Computed values

In2AlNSb2 (I-4m2), -3% biaxial strain in the (001) plane, other dimensions held by PBEsol -> avg. NN distance rNN 2.396 Å, distance from aluminum to the closest atom in its first coordination shell 2.566 Å, longest center-to-vertex distance in the Al coordination polyhedron 2.566 Å
PbB2SnO6 (R-3) by PBE -> mass per unit volume 5.865 g/cm^3, avg. NN distance rNN 1.578 Å, lattice parameter along the a axis 5.027 Å, lattice parameter c 17.21 Å, mean distance d_avg of the 6 nearest atoms from the Sn site 2.087 Å
CaCoHg (Pmc21) by PBE -> net magnetic moment μ 0.00 μB/atom
NbSnS4 (P2/m), -2.25% uniaxial strain along [010] by PBE+D3(BJ) -> DOS near EF (about ±0.2 eV) 0.407 states/eV per atom, uniaxial stress (tension positive) -2.702 GPa